Task: estimate the r²SCAN result for Sc<sub>3</sub>ZrS<sub>4</sub> in #13.
Answer: reflectivity at 450 nm 56 %, reflectivity at 550 nm 73 %, reflectivity at 633 nm 79 % and reflectivity at 650 nm 80 %

Q: What does r²SCAN give for Cu<sub>3</sub>AsS in #11?
A: The reflectivity at 450 nm is 14 %, the reflectivity at 550 nm is 49 %, the reflectivity at 633 nm is 64 % and the reflectivity at 650 nm is 66 %.

Q: What does r²SCAN give for CaPt<sub>3</sub>Si<sub>2</sub> in #12?
A: The reflectivity at 450 nm is 51 %, the reflectivity at 550 nm is 56 %, the reflectivity at 633 nm is 58 % and the reflectivity at 650 nm is 59 %.

Task: estimate the r²SCAN result for TiNiH3 in Cmcm.
Answer: reflectivity at 450 nm 40 %, reflectivity at 550 nm 49 %, reflectivity at 633 nm 50 % and reflectivity at 650 nm 49 %

Task: estimate the r²SCAN result for ScPdZnGa in #216.
Answer: reflectivity at 450 nm 35 %, reflectivity at 550 nm 55 %, reflectivity at 633 nm 66 % and reflectivity at 650 nm 67 %

Task: estimate the r²SCAN result for C15 Laves phase BaPd<sub>2</sub> in #227.
Answer: reflectivity at 450 nm 45 %, reflectivity at 550 nm 50 %, reflectivity at 633 nm 54 % and reflectivity at 650 nm 55 %

Task: estimate the r²SCAN+rVV10 result for Sr<sub>2</sub>ThHfP<sub>4</sub> in #10.
Answer: reflectivity at 450 nm 31 %, reflectivity at 550 nm 39 %, reflectivity at 633 nm 40 % and reflectivity at 650 nm 40 %

Q: What does r²SCAN give for Ca<sub>6</sub>Pt<sub>2</sub>Au in #71?
A: The reflectivity at 450 nm is 71 %, the reflectivity at 550 nm is 75 %, the reflectivity at 633 nm is 66 % and the reflectivity at 650 nm is 66 %.

Q: What does r²SCAN give for Ca<sub>2</sub>RuPtN in #123?
A: The reflectivity at 450 nm is 47 %, the reflectivity at 550 nm is 61 %, the reflectivity at 633 nm is 74 % and the reflectivity at 650 nm is 75 %.

Q: What does r²SCAN give for ScNi6Si4 in P-6m2?
A: The reflectivity at 450 nm is 44 %, the reflectivity at 550 nm is 49 %, the reflectivity at 633 nm is 50 % and the reflectivity at 650 nm is 50 %.

Task: estimate the r²SCAN result for Au2ZnAl in P4mm.
Answer: reflectivity at 450 nm 64 %, reflectivity at 550 nm 60 %, reflectivity at 633 nm 64 % and reflectivity at 650 nm 66 %

Q: What does r²SCAN give for Mn<sub>2</sub>FeGe<sub>3</sub> in #65?
A: The reflectivity at 450 nm is 46 %, the reflectivity at 550 nm is 53 %, the reflectivity at 633 nm is 54 % and the reflectivity at 650 nm is 54 %.

Q: What does r²SCAN give for ErCu2In in Fm-3m?
A: The reflectivity at 450 nm is 41 %, the reflectivity at 550 nm is 53 %, the reflectivity at 633 nm is 49 % and the reflectivity at 650 nm is 50 %.

Task: estimate the r²SCAN result for Ba<sub>3</sub>In<sub>2</sub>Sn<sub>9</sub> in #71.
Answer: reflectivity at 450 nm 61 %, reflectivity at 550 nm 63 %, reflectivity at 633 nm 67 % and reflectivity at 650 nm 67 %

Task: estimate the r²SCAN result for Ba<sub>2</sub>ScZn<sub>3</sub>Sn<sub>4</sub> in #115.
Answer: reflectivity at 450 nm 49 %, reflectivity at 550 nm 52 %, reflectivity at 633 nm 51 % and reflectivity at 650 nm 51 %

Q: What does r²SCAN give for ScZrZn<sub>6</sub> in #38?
A: The reflectivity at 450 nm is 49 %, the reflectivity at 550 nm is 54 %, the reflectivity at 633 nm is 54 % and the reflectivity at 650 nm is 55 %.

Q: What does r²SCAN give for B2 YAu in #221?
A: The reflectivity at 450 nm is 30 %, the reflectivity at 550 nm is 38 %, the reflectivity at 633 nm is 48 % and the reflectivity at 650 nm is 52 %.

Q: What does r²SCAN+rVV10 give for MnGeON in #129?
A: The reflectivity at 450 nm is 34 %, the reflectivity at 550 nm is 32 %, the reflectivity at 633 nm is 28 % and the reflectivity at 650 nm is 27 %.

Q: What does r²SCAN+U give for BaNbV<sub>2</sub>O<sub>8</sub> in #164?
A: The reflectivity at 450 nm is 13 %, the reflectivity at 550 nm is 11 %, the reflectivity at 633 nm is 9 % and the reflectivity at 650 nm is 8 %.

Task: estimate the r²SCAN result for Pd<sub>3</sub>Sn<sub>2</sub> in #72.
Answer: reflectivity at 450 nm 56 %, reflectivity at 550 nm 58 %, reflectivity at 633 nm 59 % and reflectivity at 650 nm 61 %

Task: estimate the r²SCAN result for Pt2CoGa in I4/mmm.
Answer: reflectivity at 450 nm 53 %, reflectivity at 550 nm 55 %, reflectivity at 633 nm 53 % and reflectivity at 650 nm 54 %

Q: What does r²SCAN+rVV10 give for Ba<sub>2</sub>Cu<sub>3</sub>AgSb<sub>4</sub> in #115?
A: The reflectivity at 450 nm is 47 %, the reflectivity at 550 nm is 39 %, the reflectivity at 633 nm is 34 % and the reflectivity at 650 nm is 33 %.

Q: What does r²SCAN+rVV10 give for HfTeSe in #11?
A: The reflectivity at 450 nm is 28 %, the reflectivity at 550 nm is 49 %, the reflectivity at 633 nm is 49 % and the reflectivity at 650 nm is 49 %.

Task: estimate the r²SCAN result for La<sub>3</sub>Rh<sub>2</sub>Pd<sub>2</sub>Sn<sub>4</sub> in #71.
Answer: reflectivity at 450 nm 41 %, reflectivity at 550 nm 44 %, reflectivity at 633 nm 44 % and reflectivity at 650 nm 44 %